## Al2B2GaN5 in Cm
optB88-vdW results
remark: doubtful
hole mass (harmonic mean over directions): 0.833 m_e